Computed values

## AgGaTeSe in Cc
r²SCAN and r²SCAN+rVV10 results
electronic permittivity: 8.90
ionic permittivity: 2.49
refractive index: 2.98
birefringence: 0.030
reflectance below the gap: 0.248
electronic polarisability: 18.8 Å³ per formula unit

## tetragonal AgAlSnSe₄ in I4̄
HSE results
electronic permittivity: 6.58
refractive index: 2.57
birefringence: 0.005
reflectance below the gap: 0.193
electronic polarisability: 29.0 Å³ per formula unit

## rhombohedral BiMg₂ZrO₆ in R3
HSE results
electronic permittivity: 4.99
refractive index: 2.23
birefringence: 0.093
reflectance below the gap: 0.145
electronic polarisability: 16.4 Å³ per formula unit

## monoclinic BiGaAl₂Se₆ in C2/c
HSE results
electronic permittivity: 6.19
refractive index: 2.49
birefringence: 0.480
reflectance below the gap: 0.182
electronic polarisability: 42.8 Å³ per formula unit

## orthorhombic In₅P₃S₃ in Pmm2
HSE results
electronic permittivity: 6.85
refractive index: 2.62
birefringence: 0.050
reflectance below the gap: 0.200
electronic polarisability: 45.5 Å³ per formula unit

## triclinic BaSi₇P₁₀ in P1
HSE results
electronic permittivity: 9.38
refractive index: 3.06
birefringence: 0.064
reflectance below the gap: 0.258
electronic polarisability: 65.4 Å³ per formula unit

## tetragonal Sc₂WO₆ in P4₂/mnm
r²SCAN results
electronic permittivity: 5.07
ionic permittivity: 29.1
refractive index: 2.25
birefringence: 0.098
reflectance below the gap: 0.148
electronic polarisability: 14.5 Å³ per formula unit

## orthorhombic ZnAlF₅·2H₂O in Imma
HSE results
electronic permittivity: 2.05
refractive index: 1.43
birefringence: 0.041
reflectance below the gap: 0.032
electronic polarisability: 7.45 Å³ per formula unit

## monoclinic In₇GaO₁₂ in C2/c
HSE results
electronic permittivity: 4.03
refractive index: 2.01
birefringence: 0.002
reflectance below the gap: 0.112
electronic polarisability: 30.4 Å³ per formula unit

## monoclinic Ca₂ZnSnF₈ in P2/m
r²SCAN results
remark: has imaginary modes
electronic permittivity: 2.69
refractive index: 1.64
birefringence: 0.035
reflectance below the gap: 0.059
electronic polarisability: 13.9 Å³ per formula unit
highest polar longitudinal frequency: 451 cm-1

## CsTmZnTe3 in Cmcm
r²SCAN and r²SCAN+rVV10 results
electronic permittivity: 6.08
ionic permittivity: 5.18
refractive index: 2.47
birefringence: 0.410
reflectance below the gap: 0.179
electronic polarisability: 31.4 Å³ per formula unit

## rhombohedral NaHoS₂ in R3̄m
HSE results
electronic permittivity: 4.65
refractive index: 2.16
birefringence: 0.242
reflectance below the gap: 0.134
electronic polarisability: 11.7 Å³ per formula unit